Q: What does DFT-PBEsol give for the band of the O-H stretch of hydrogen-bonded OH bonded to Si (one mode per cell) at the reacting site after the step O-Ru(C5H5)* + H2O → O-Ru(OH)* + CpH (earlier: RuCp2 binds at O-H and loses Cp as CpH) on α-cristobalite SiO2(101) with 4.9 single silanols per nm² (1.6 nm² cell) (remark: not checked against measurements; the product may have lower forms)?
A: The per-cell infrared absorption intensity for light polarized normal to the surface is 59 km/mol.

Q: What does r2SCAN+rVV10 give for the band of the Si-H stretch of SiH3 bonded to C (2 modes per cell) at the reacting site after the step Si2H6(g) → SiH3* + SiH3* (at the two atoms of one dimer (bare Si and bare C)) on otherwise H-covered Si(001)-2×1 (2.4 nm² cell) (remark: not checked against measurements; the product may have lower forms)?
A: The per-cell infrared absorption intensity for light polarized normal to the surface is 39 km/mol.